Calculated properties

* tetragonal AcAgOSe (P4/nmm), +1.5% (110) biaxial strain: WC calculated band-gap energy 0.81 eV